| Formula | Symmetry | System | Theory | Remark | Result |
|---|---|---|---|---|---|
| MnTi3V2(PO4)6 | R3 | - | r²SCAN+U and HSE06 | signs depend on the cell's orientation | piezoelectric stress coefficient (e11) 0.09 C/m²; piezoelectric stress coefficient (e14) -0.02 C/m²; piezoelectric stress coefficient (e15) -0.13 C/m²; piezoelectric stress coefficient (e22) -0.02 C/m²; piezoelectric stress coefficient (e31) -0.20 C/m²; piezoelectric stress coefficient (e33) -0.68 C/m² |
| Ca$_2$Ag$_3$TaO$_6$ | C2/m, #12 | at 600 K | r²SCAN | - | lattice thermal conductivity (a) 2.5 W/(m K); lattice thermal conductivity (b) 2.6 W/(m K); lattice thermal conductivity (c) 4.8 W/(m K) |